Formula  System  Theory  Remark  Log10 of the rate constant of crossing the barrier in s⁻¹ (400 °C)  Log10 of the rate constant of crossing the barrier in s⁻¹ (600 °C)  Log10 of the rate constant of crossing the barrier in s⁻¹ (800 °C)  Log10 of the rate constant of crossing the barrier in s⁻¹ (1000 °C)
otherwise hydrogen-covered silicon (001)-(2×1) surface with SB steps in the rebonded configuration  reaction SiH3* + H* → SiH2* + H2(g) (elimination from an adsorbed fragment; the group's H leaves with the other site's H) at two neighbouring rebonded atoms at a step's foot (Si-SiH3 and Si-H), 4.73 nm² supercell  transition-state theory on HSE06-D3(BJ)//r2SCAN+rVV10  not checked against measurements  -9.4  -4.4  -1.2  1.0